Simulation summary

MnAl6Pb2 in P-62m, #189 by MACE-MPA-0 (machine-learned potential) (remark: doubtful: it relaxed to a cell whose proportions differ from the given one's by over 8%) -> incompressibility 56 GPa
BaLa2Pt in R-3m by AM05 -> formation enthalpy -0.48 eV per atom
Bi2RuFeO6 in P4/mmm, #123, pressure: 10 GPa by DFT-r2SCAN -> ΔV/V -4.619 %
TmMg3 in Pm-3m, #221 by DFT-r2SCAN -> total magnetic moment per atom 0.37 μB/atom
Ge4SSe2Te in Pm, #6, [010]–[100] shear strain: +3% by rev-vdW-DF2 -> reciprocal of the direction-averaged inverse hole effective mass 0.310 m₀, E(ε) − E(0) 2.793 meV/atom, shear stress 1.228 GPa
VCrMo2C2N2 in P-3m1, #164 by DFT-PBEsol -> formation enthalpy -0.49 eV per atom
BaIr2Cd5 in Immm, #71, lattice parameters set to BaIr2In5 values by DFT-PBEsol -> mean density of states in a window of roughly ±0.2 eV centred on EF 0.439 states/eV per atom
W3CoNi4 in P4/mmm by PET-OMat-S (machine-learned potential) -> incompressibility 224 GPa
AsS (arsenic monosulfide) in P63/mmc, #194, pressure: 4.5 GPa by DFT-r2SCAN (remark: doubtful: it includes the strain energy of another functional's geometry) -> enthalpy difference with respect to the C2/c structure 411.5 meV/atom
K2Zn2STeSe in Cm by DFT-HSE06 -> computed direct gap Eg,dir 2.667 eV
Al2TaNbO8 in Cm, #8 by DFT-PBEsol -> reciprocal of the direction-averaged inverse hole effective mass 2.713 m₀
LaLuSi2 in Amm2 by DFT-r2SCAN -> computed band gap Eg 0.00 eV
W3Mo2Ru3 in Pm, #6, pressure: 15 GPa by DFT-r2SCAN -> maximum first-shell bond length around tungsten 3.373 Å, ΔV/V -4.451 %
HCl (hydrogen chloride) in Pnma, #62, pressure: 6 GPa by DFT (LDA) -> electron effective mass 0.51 m₀
W6IrRh in Pm-3, #200 by MACE-MPA-0 (machine-learned potential) -> lowest optical phonon frequency at Γ (imaginary shown as negative) -39.53 cm-1
Heusler Co2FeIn in Fm-3m by HSEsol -> mean density of states in a window of roughly ±0.2 eV centred on EF 0.644 states/eV per atom, spin polarization around the Fermi energy -63.89 %, Voigt–Reuss–Hill shear modulus 66.10 GPa, aggregate Young's modulus Y (VRH) 152.1 GPa, elastic stiffness coefficient c11 123.3 GPa, elastic stiffness coefficient c12 47.24 GPa
B6NP4As in P3m1, #156 by DFT-HSE06 -> computed band gap Eg 1.10 eV
Al4Ni3Ag in P-4m2, #115 by MACE-MPA-0 (machine-learned potential) -> formation enthalpy -0.32 eV per atom
MgB2O4 in I4/m by r²SCAN0 -> computed direct gap Eg,dir 7.684 eV
WHfTe4 in Cm by r²SCAN+rVV10 -> mass density 8.913 g/cm^3, mean distance to the closest neighbouring atom 2.776 Å, unit-cell parameter a 14.61 Å, b-axis length 3.582 Å, lattice constant c 6.739 Å, conventional-cell β 112.7 deg
Co3PtCu3 in R3m, #160 by EAM (force field) (remark: without LO-TO splitting) -> highest Γ-point phonon frequency 289 cm-1
Fe3Pt in P2/m, #10, lattice parameters set to Fe3Ni values by LDA (VWN) -> total magnetic moment per atom 1.79 μB/atom; vs experiment: unstrained Fe3Pt (Cu3Au (L1_2) type, ordered, Pm-3m): saturation moment per atom 2.2 μB (extrapolated to 0 K, magnetization)
RuPtP in F-43m, #216 by DFT-r2SCAN -> formation enthalpy -0.53 eV per atom
AlB2N2As in Fmm2, #42 by TASK -> electron effective mass 0.56 m₀
Au2Co2TeO6 in C2/m, #12, (010) biaxial strain, ε∥ = +4.5%, ε⊥ = 0 by CHGNet 0.3.0 (machine-learned potential) -> E(ε) − E(0) 26.05 meV/atom, half-trace of the in-plane stress tensor (compression negative) 5.638 GPa
Hf2S2SeTe in Cm, at 4 GPa by DFT-r2SCAN -> mean density of states in a window of roughly ±0.2 eV centred on EF 0.057 states/eV per atom
NiCo3 in P4/nmm, #129 by PET-OMat-S (machine-learned potential) -> atomic volume 10.8 Å3/atom
C16H24Cl2N2O4 in P-1, #2, (001) biaxial strain, ε∥ = +2%, ε⊥ = 0 by rVV10 -> computed direct gap Eg,dir 1.598 eV
Be2BO3H in R-3c, #167, +3% (0001) biaxial strain by DFT-PBEsol -> computed band gap Eg 5.70 eV
RbMgAuTe2 in Cmme, #67 by DFT (LDA) -> formation enthalpy -0.67 eV per atom
CuCdZn2O4 in P3m1, #156 by MACE-MPA-0 (machine-learned potential) -> Voigt–Reuss–Hill shear modulus 23.83 GPa, aggregate Young's modulus Y (VRH) 66.78 GPa, elastic stiffness coefficient c11 144.6 GPa, elastic stiffness coefficient c12 95.97 GPa, elastic stiffness coefficient c13 87.97 GPa, elastic stiffness coefficient c33 184.3 GPa
HfZrW2Si4 in Pmmm, #47 by DFT-HSE06 -> mean density of states in a window of roughly ±0.2 eV centred on EF 0.426 states/eV per atom